Q: What does r2SCAN molecular dynamics give for the recoil ejection of MgF4 from the surface of initially bare MgO(100), then modified (O replaced by 2 F: 8.5 per nm²) (kick along the outward normal to the group MgF4 as a whole with ligands that it shared with its neighbours, which has 1 Mg-O and 6 F-Mg bonds to the surface and whose Mg is outermost, 1.41 nm² cell at 0 K, one trajectory after a recoil of 11.25 eV, the departing fragment being the kicked atoms with any ligands that hung on them, less any that have broken away)?
A: The drag-back force on the escaping fragment at 191.76 fs is -1.66 eV/Å.

Task: estimate the RPBE//rev-vdW-DF2 result for the reaction Pt(acac)2(g) + 6 HCOOH(g) → Pt(s) + 16 CO(g) + 13 H2(g) (acac: acetylacetonate) (remark: this method missed its lab check, putting depositions too far uphill).
Answer: reaction energy without zero-point or thermal corrections 16.92 eV, free energy change of the reaction at 200 °C, 1 bar of each gas -1.29 eV, free energy change of the reaction at 300 °C, 1 bar of each gas -4.35 eV and free energy change of the reaction at 400 °C, 1 bar of each gas -7.43 eV

Q: What does binary-encounter-Bethe (BEB) theory on Hartree-Fock orbitals with an ωB97M-V threshold give for gaseous SiF(NMe2)2 (name: bis(dimethylamido)fluorosilicon) (remark: this method missed its lab check)?
A: The maximum total ionisation cross section by electron impact is 18.5 Å².

Q: What does rev-vdW-DF2//r2SCAN+rVV10 give for the ligand transfer F* + SiHCl(CH3)2 → Cl* + SiHF(CH3)2, which hands Cl to a top Y atom (originally bonded to 3 O and 3 F) on fluorinated bixbyite Y2O3(111), with 3.1 F per nm² (1.94 nm² cell) (remark: not checked against measurements)?
A: The ΔE (separated reactants → separated products) is -0.32 eV, the E(adsorbed products) − E(separated reactants) is -0.98 eV and the desorption energy of the gaseous reaction product is 0.67 eV.

Q: What does transition-state theory on HSE06-D3(BJ)//r2SCAN+rVV10 with a ωB97M-V cluster correction give for the etch step CF3(g) → CF3 (on the site's neighbour Si), with none of the surface's bonds parted (the first reaction of CF3• near the Si-Si back bond of (*Si)2(*SiF)SiF) on dimerized Si(100)-(2×1) with one terminal Si-F bond per dimer atom (cell area 1.18 nm²) (remark: r2SCAN+rVV10 missed its lab check on barriers; another bond may react more easily; semilocal DFT tends to lower or remove radicals' barriers)?
A: The base-10 logarithm of the reaction rate in s⁻¹ per unoccupied site, starting from the gaseous reactant at 1 Torr and 25 °C is -4.6, the base-10 logarithm of the reaction rate in s⁻¹ per unoccupied site, starting from the gaseous reactant at 1 Torr and 250 °C is -2.1, the base-10 logarithm of the reaction rate in s⁻¹ per unoccupied site, starting from the gaseous reactant at 1 Torr and 600 °C is -0.6, the log₁₀[k(25 °C)/s⁻¹] for reaction from the adsorbed complex is 3.6 and the log₁₀[k(250 °C)/s⁻¹] for reaction from the adsorbed complex is 7.0.

Q: What does a collision-limit estimate on r2SCAN-D4//PBE0-D3(BJ) give for the gas-phase reaction TaF5(PH3) → TaF5 + PH3 (remark: not checked against measurements)?
A: The log10 of an upper bound on the high-pressure rate constant in s⁻¹ at 200 °C is 10.9, the log10 of an upper bound on the high-pressure rate constant in s⁻¹ at 300 °C is 11.9 and the log10 of an upper bound on the high-pressure rate constant in s⁻¹ at 400 °C is 12.6.

Task: estimate the ωB97M-V/SMD//B3LYP-D4 with 12 explicit outer waters result for [Ag(C2HO4)(H2O)2]⁰(aq) (T-shaped, singlet, ligand bound by 1 carboxyl O, protonated at carboxyl O; ligand, in any protonation state: oxalate).
Answer: total IAO charge on the outer water molecules -0.04 e

Q: What does r2SCAN give for an O atom (bonded to 1 In and 2 Ga; 2.95 Å from the defect) at an O vacancy (charge 0; the missing O was bonded to 1 In and 2 Ga; nearest metals In at 1.4 Å, Ga at 1.5 Å, Ga at 2.5 Å, In at 3.4 Å and Ga at 3.6 Å) in amorphous InGaO_x (In/Ga = 1/5) (remark: such values missed their lab check; a learned potential made the glass)?
A: The ¹⁷O quadrupolar coupling constant C_Q is 5.38 MHz and the quadrupolar asymmetry is 0.50.

Q: What does r2SCAN on HSE06 geometries give for Mg at the B position paired with Si at the B position in c-boron nitride (charge +1, spin 1/2, about Cs symmetry, nucleus: Si with 4 N at 1.65 to 1.69 Å, part of the defect, 4.29 Å from the atom with the most spin)?
A: The N↑ − N↓ in the atom's Voronoi cell is 0.001 electrons.

Q: What does RPBE give for Nb diffusion along the coincident-site Cu(111)/Si3N4(0001) heterointerface (β-Si3N4) (9:1 coincidence cell, rotation angle 0°, Si3N4 strained by -0.3% and -0.3%) (remark: the same calculation in r2SCAN missed its lab check; an idealized interface)?
A: The Nb–V pair migration energy along [-101] (Cu sites) is 1.26 eV and the Nb–V pair migration energy along [1-21] (Cu sites) is 1.26 eV.

Task: estimate the r2SCAN result for a free-standing 1.89 nm thick (001) film of Pt2Si in I4/mmm (13 atomic layers, both faces Si-terminated).
Answer: geometry-optimised interlayer separation (layers 1 and 2 from the top) 1.402 Å, geometry-optimised interlayer separation (layers 2 and 3 from the top) 1.511 Å and geometry-optimised interlayer separation (layers 3 and 4 from the top) 1.510 Å

Task: estimate the one-shot HSE06 on r2SCAN+rVV10 orbitals and geometries result for a free-standing (101) film of 6 cation layers cut from anatase (I41/amd) TiO2 (2×1 cell, bare, doped with 2 Al for Ti and 1 O vacancy per 39 Å² cell, dopants in the outermost cation layer) (remark: not checked against measurements; one-shot gaps come out too wide in this compound; the k-mesh can miss a band edge).
Answer: electron affinity χ on the dopant side 3.76 eV, electron affinity (EA) at the face farther from the dopants 4.27 eV and calculated band gap (counting any surface states) 4.14 eV

Q: What does RPBE give for a periodically ordered alloy containing 1 Zn_W per 16 W lattice sites in tungsten in Im-3m (W15Zn (Pm-3m), neutral cell, [100] uniaxial tension with lateral and shear stresses relaxed) (remark: not checked against measurements; earlier instabilities weren't tested)?
A: The ideal tensile strength (ITS, first local maximum in true stress) is 21.8 GPa, the engineering tensile strain at peak stress is 12.5 % and the solute-induced relative change in the host's ideal strength in tension is -20.4 %.

Q: What does PW6B95-D3(BJ)//ωB97X-D3(BJ) give for the reaction of SiHF2N(CH3)2 with HF to form SiF3N(CH3)2 and H2 in the gas phase?
A: The ΔH_rxn at 298 K is -142.4 kJ/mol.

Task: estimate the r2SCAN+rVV10 result for layered hexagonal (held flat) Al0.67Sc0.33N with Zn on 2.08% of the cation sites and Ti on 2.08% of the cation sites (stress-free, one quasi-random Al30Sc16TiZnN48 cell).
Answer: effective coordination of Al atoms 4.6, d_mean(Al), bond length 1.975 Å, effective coordination of Sc atoms 4.9, d_mean(Sc), bond length 2.111 Å, effective coordination of Zn atoms 4.3 and d_mean(Zn), bond length 2.091 Å

Q: What does harmonic transition-state theory on RPBE//rev-vdW-DF2 give for TiBr2* + H* → TiBr* + HBr* over Si/Ti-terminated C54-TiSi2(131), axes labelled so that a < b < c (remark: no saddle, and the path may rise further)?
A: The log10 of the forward rate constant in s⁻¹ at 200 °C, per site at unit coverages is -12.6, the log10 of the forward rate constant in s⁻¹ at 300 °C, per site at unit coverages is -8.0, the log10 of the forward rate constant in s⁻¹ at 400 °C, per site at unit coverages is -4.7 and the log10 of the reverse rate constant in s⁻¹ at 300 °C, per site at unit coverages is 11.0.

Task: estimate the HSE06 at r2SCAN's lattice result for Zn at the Ga position paired with an interstitial H atom in CuAu-I ordered In0.5Ga0.5As in P-4m2 (In and Ga in alternate (001) planes (the real alloy is mostly random), charge 0, Cs symmetry, local vibrational mode: the highest of 3, mainly a stretch of As-H).
Answer: harmonic vibrational frequency (64-site supercell, single k-point) 2162 cm^-1

Q: What does RPBE give for cubic boron arsenide in F-43m (uniaxial deformation normal to the (111) planes, Poisson effect suppressed)?
A: The true stress at 1.2% elongation is 3.63 GPa, the true stress at 3% elongation is 8.58 GPa, the true stress at 6% elongation is 15.5 GPa, the true stress at 9% elongation is 20.6 GPa, the true stress at 12% elongation is 23.8 GPa and the true stress at 14.2% elongation is 24.6 GPa.

Q: What does RPBE//rev-vdW-DF2 give for BH3/Ir(111) with 1.9 acac nm⁻² preadsorbed (1.61 nm² cell, acac: acetylacetonate) (remark: the same calculation in rev-vdW-DF2 missed its lab check on clean surfaces; the clean surface's cell may differ in width)?
A: The coverage-induced change in adsorption energy from the clean surface (positive if weaker) is 0.27 eV.

Q: What does RPBE + defect scattering theory give for P on Si's site near Si on Ni's site in Ni2Si in Pnma (replacing one 4c Ni atom whose nearest neighbor is Si at 2.32 Å) (remark: not checked against measurements)?
A: The orientationally averaged specific residual resistivity (dilute limit) is 28.6 μΩ cm per at.%.

Task: estimate the r2SCAN+rVV10//rev-vdW-DF2 result for RhCp adsorbed on Rh(100) (remark: the same calculation in rev-vdW-DF2 missed its lab check).
Answer: formation energy relative to Rh(s), CH4(g) and H2(g) 4.91 eV

Task: estimate the rev-vdW-DF2 result for the reaction Al(C2H5)(hfac)* → Al(C2H5)* + hfac* on Al/Cu-terminated η2-CuAl(001) (axes b < c < a) (hfac: hexafluoroacetylacetonate) (remark: this method puts whole depositions too far uphill).
Answer: energy change of the surface reaction, each species adsorbed on its own 1.18 eV

Q: What does binary-encounter-Bethe (BEB) theory on G0W0 levels//ωB97X-D3(BJ) give for gaseous TiHF3 (name: trifluorohydridotitanium) (remark: not checked against measurements)?
A: The Maxwellian EII rate coefficient at kT_e = 2 eV is 3.4e-17 m³/s, the Maxwellian EII rate coefficient at kT_e = 3 eV is 4.7e-16 m³/s, the Maxwellian EII rate coefficient at kT_e = 5 eV is 4.6e-15 m³/s and the Maxwellian EII rate coefficient at kT_e = 10 eV is 3.3e-14 m³/s.

Q: What does HSE06 give for Si on As's site in Al4Sb3As in P-43m (an ordered alloy) (remark: not checked against measurements)?
A: The most positive stable charge is 0.00 e and the lowest stable charge state is -1 e.

Task: estimate the rev-vdW-DF2 result for the band of the symmetric Hf-O stretch of OH bonded to two Hf (mixed with the symmetric Hf-O stretch of O bonded to two Hf; 3 modes per cell) at the reacting site before the step (O)2HfCl2* + H2O → (O)2HfCl(OH)* + HCl (earlier: HfCl4 binds at O-H and loses Cl as HCl, then the grafted group loses Cl as HCl to another O-H) on hydroxylated m-HfO2(-111) with 2.3 terminal and 2.3 bridging OH groups per nm² (1.3 nm² surface cell) (remark: not checked against measurements; less sure, as it couples to atoms that were held).
Answer: IR intensity per cell with the field normal to the surface 30 km/mol

Task: estimate the HISS result for the Ge-on-Si substitutional center near the interface of SiO2 with the polar basal planes of 4H-SiC (1.1 Å into the amorphous SiO2 from interface 2, the C face, (000-1), of 4H-SiC against SiO2, at a site bonded to 1 C + 3 O) (remark: one site in one model; shallow levels aren't counted).
Answer: equilibrium defect charge for any Fermi-level position in the band gap of 4H-SiC 0.00 e

Task: estimate the r2SCAN result for the Si_2Ge≡Ge• dangling bond with added Cl, near the SiO2/relaxed Si0.5Ge0.5(001) interface (in the Si0.5Ge0.5, 0.9 Å away from interface 1) (remark: one site in one model; the site was built around H, so may be tight; a lower structure may be missing; not checked against measurements).
Answer: energy released on binding a free Cl atom, with the defect in charge state 0 both before and after 3.50 eV, chlorine binding energy referenced to the free atom (Fermi energy at the Si0.5Ge0.5 valence-band maximum, positive if favourable) 3.50 eV, Cl removal energy referenced to the free atom at EF = (Ec + Ev)/2 of Si0.5Ge0.5 (positive if bound) 3.29 eV and chlorine binding energy referenced to the isolated atom in the n-type limit (Fermi energy at the CBM of Si0.5Ge0.5, positive if favorable) 3.00 eV

Task: estimate the LAK on r2SCAN geometries result for a Ga atom (neighbours O at 1.80, 1.86, 1.86 and 1.98 Å; nearest metal Ga at 2.99 Å; 2.76 Å from the defect) at an O vacancy (charge +2; the missing O was bonded to 2 Ga and 1 Zn; nearest metals Zn at 1.9 Å, Ga at 2.5 Å, Ga at 2.8 Å, Ga at 2.8 Å and Ga at 3.2 Å) in amorphous GaZnO_x (Ga/Zn = 2/1) (remark: such values missed their lab check; a learned potential made the glass).
Answer: ⁷¹Ga C_Q 22.2 MHz and quadrupolar asymmetry 0.76

Task: estimate the HSE06 result for a Ge dangling bond with three Ge back-bonds in the near-interface region of Ge(110) covered by GeO2 (distance from interface 2 into the Ge: 0.7 Å) (remark: one site in one model; this method failed its lab check on Si and SiC).
Answer: trap energy ET − EV for the 0/-1 transition, referenced to the Ge valence band 0.15 eV, EC − Et (0/-1, Ge) 0.52 eV, E(0/-1) − EV, with EV of amorphous GeO2 3.56 eV and CTL (0/-1) depth below the a-GeO2 CBM 1.63 eV

Task: estimate the one-shot HSE06 on r2SCAN+rVV10 orbitals and geometries result for a free-standing (01-11) film of hexagonal La2O3, space group P-3m1, 6 cation layers thick (indices based on a 3.9 × 3.9 × 6.1 Å unit cell, 2×1 supercell, coverage of 8 H2O per 55 Å² on each side) (remark: not checked against measurements; some molecules are loosely bound and turn easily; sensitive to the arrangement of H).
Answer: IE shift vs. bare film (from bulk Ev, avg. of both faces) -0.09 eV

Task: estimate the r2SCAN+rVV10 result for the ligand transfer F* + AlCl(CH3)2 → Cl* + AlF(CH3)2, which hands Cl to a top Hf atom (originally bonded to 6 F) on HfF4(-111) (1.78 nm² supercell) (remark: this method missed its lab check on barriers; a higher saddle may lie on the way; a lower path may exist; a more strongly bound state lies off this path).
Answer: overall activation energy with desorption included, taken as the largest climb from any state to a later one 1.74 eV

Q: What does HSE06 give for interstitial Ta in zinc-blende GaAs in F-43m (charge +1, spin 1, about C3v symmetry, nucleus: Ga with 4 As at 2.38 to 2.55 Å and 1 Ta at 2.69 Å, 2.69 Å from the atom with the most spin, mean of 3 alike) (remark: the isotropic part lacks core polarization)?
A: The ⁶⁹Ga A-tensor eigenvalue of least magnitude is -23.3 MHz, the intermediate-magnitude principal value of the ⁶⁹Ga hyperfine tensor is -35.7 MHz and the gallium-69 hyperfine parameter along the principal axis of strongest coupling is -36.9 MHz.